Calculations on F at the Σ11 (113)[1-10] STGB in fcc Ir (substitutional at Ir site, 2.72 solute atoms/nm²) with r²SCAN yield a minimum F–Ir separation of 2.05 angstrom, a Bader charge of the F solute of -0.65 e and a solute-induced expansion normal to the boundary (relative to the clean boundary) of -0.03 angstrom.